formula; symmetry; system; theory; result
Ti2Ga; P63/mmc; -; PBE; mean density of states in a window of roughly ±0.2 eV centred on EF 1.191 states/eV per atom
CoPtNi(1 0 0) slab; P4/nmm; 5.3 Å film; PBE; "mean density of states in a window of roughly ±0.2 eV centred on EF 1.400 states/eV per atom; spin polarization near the Fermi level -71.24 %; largest on-site spin moment 1.907 Bohr magnetons"
TaCo3; -; (0001)-oriented film, about 10 Å thick; r2SCAN; "mean density of states in a window of roughly ±0.2 eV centred on EF 0.468 states/eV per atom; spin polarization near the Fermi level -78.79 %; largest on-site spin moment 1.336 Bohr magnetons"
Co2ZrSi2(1 0 0) slab; I4/mmm; 9.3 Å film; rev-vdW-DF2; mean density of states in a window of roughly ±0.2 eV centred on EF 0.917 states/eV per atom